Computed values

## PTO (PbTiO<sub>3</sub>) (R-3, No. 148)
r²SCAN+U+rVV10 results
modulus of elasticity in shear: 31 GPa
modulus of elasticity: 76 GPa
observed: PbTiO3 (P4mm): Young's modulus 81 GPa (298 K)

## Pd<sub>6</sub>S (P-31c, No. 163)
r²SCAN+rVV10 results
modulus of elasticity in shear: 35 GPa
modulus of elasticity: 99 GPa

## LiZrGe (P4/nmm, No. 129)
r²SCAN results
modulus of elasticity in shear: 55 GPa
modulus of elasticity: 135 GPa

## LaCo2B2 (I4/mmm)
r²SCAN results
modulus of elasticity in shear: 87 GPa
modulus of elasticity: 218 GPa

## Mg<sub>6</sub>Pt<sub>5</sub>Zn (P2/m, No. 10)
r²SCAN results
modulus of elasticity in shear: 50 GPa
modulus of elasticity: 132 GPa

## T′-La<sub>2</sub>PdO<sub>4</sub> (I4/mmm, No. 139)
r²SCAN+rVV10 results
modulus of elasticity in shear: 62 GPa
modulus of elasticity: 162 GPa

## BaZr2F10 (C2/c)
r²SCAN results
modulus of elasticity in shear: 16 GPa
modulus of elasticity: 42 GPa

## La<sub>2</sub>ZnO<sub>4</sub> (Cmce, No. 64)
r²SCAN results
modulus of elasticity in shear: 63 GPa
modulus of elasticity: 163 GPa

## cubic perovskite lanthanum titanium trioxide
r²SCAN results
modulus of elasticity in shear: 71 GPa
modulus of elasticity: 191 GPa

## YZr2N3 (P-3m1)
LDA results
modulus of elasticity in shear: 166 GPa
modulus of elasticity: 408 GPa

## BaCuTe<sub>2</sub> (P4/nmm, No. 129)
r²SCAN+rVV10 results
modulus of elasticity in shear: 16 GPa
modulus of elasticity: 42 GPa

## LaZn<sub>2</sub>PN<sub>4</sub> (I-42m, No. 121)
r²SCAN results
modulus of elasticity in shear: 80 GPa
modulus of elasticity: 206 GPa

## Cs<sub>2</sub>In<sub>2</sub>Sb<sub>3</sub> (P2<sub>1</sub>/c, No. 14)
r²SCAN+rVV10 results
modulus of elasticity in shear: 12 GPa
modulus of elasticity: 31 GPa

## kyanite (Al<sub>2</sub>SiO<sub>5</sub>)
r²SCAN results
modulus of elasticity in shear: 134 GPa
modulus of elasticity: 327 GPa
observed: shear modulus 96.6 GPa (kyanite, 298 K); Al2SiO5 (sillimanite, Pnma): Young's modulus 235.9 GPa

## trivanadium tetrasulfide (V<sub>3</sub>S<sub>4</sub>) (P6<sub>3</sub>/m, No. 176)
PBEsol results
modulus of elasticity in shear: 65 GPa
modulus of elasticity: 160 GPa

## Ca9Pb3O2 (P-3m1)
r²SCAN results
modulus of elasticity in shear: 41 GPa
modulus of elasticity: 96 GPa

## CrB-type HfNi
r²SCAN results
modulus of elasticity in shear: 35 GPa
modulus of elasticity: 97 GPa

## Bi<sub>7</sub>Al<sub>8</sub>Mo(BO<sub>3</sub>)<sub>16</sub> (C2, No. 5)
r²SCAN results
modulus of elasticity in shear: 20 GPa
modulus of elasticity: 50 GPa

## CdAl4As4S (R3m)
r²SCAN results
modulus of elasticity in shear: 38 GPa
modulus of elasticity: 97 GPa

## Ag<sub>8</sub>ScAl<sub>7</sub>O<sub>16</sub> (P1, No. 1)
r²SCAN results
modulus of elasticity in shear: 28 GPa
modulus of elasticity: 77 GPa

## copper germanate (CuGeO<sub>3</sub>) (P2<sub>1</sub>/c, No. 14)
r²SCAN results
modulus of elasticity in shear: 74 GPa
modulus of elasticity: 195 GPa

## CuI<sub>3</sub> (P-1, No. 2)
r²SCAN+rVV10 results
modulus of elasticity in shear: 9 GPa
modulus of elasticity: 23 GPa

## Mg5CdO6 (C2/m)
r²SCAN results
modulus of elasticity in shear: 108 GPa
modulus of elasticity: 265 GPa

## D019 WIr3 (P63/mmc)
r²SCAN+rVV10 results
modulus of elasticity in shear: 218 GPa
modulus of elasticity: 551 GPa

## NiCo<sub>3</sub>Sb<sub>3</sub>S<sub>5</sub> (R3, No. 146)
r²SCAN results
modulus of elasticity in shear: 56 GPa
modulus of elasticity: 142 GPa

## Cu<sub>4</sub>Ge (I4/m, No. 87)
r²SCAN results
modulus of elasticity in shear: 51 GPa
modulus of elasticity: 137 GPa

## ScTa<sub>2</sub>S<sub>6</sub> (C2/m, No. 12)
r²SCAN+rVV10 results
modulus of elasticity in shear: 29 GPa
modulus of elasticity: 70 GPa

## NiAs-type vanadium phosphide (P6<sub>3</sub>/mmc, No. 194)
r²SCAN+rVV10 results
modulus of elasticity in shear: 113 GPa
modulus of elasticity: 261 GPa

## AuIn<sub>16</sub>Ge<sub>16</sub>Te<sub>47</sub> (Cm, No. 8)
r²SCAN+rVV10 results
modulus of elasticity in shear: 15 GPa
modulus of elasticity: 37 GPa

## Gd7Pt2Te2 (Imm2)
r²SCAN+rVV10 results
modulus of elasticity in shear: 27 GPa
modulus of elasticity: 72 GPa

## strontium orthostannate (Sr<sub>2</sub>SnO<sub>4</sub>) (Pbam, No. 55)
r²SCAN results
modulus of elasticity in shear: 57 GPa
modulus of elasticity: 148 GPa

## indium manganite (MnInO<sub>3</sub>) (P6<sub>3</sub>cm, No. 185)
r²SCAN+U results
modulus of elasticity in shear: 69 GPa
modulus of elasticity: 184 GPa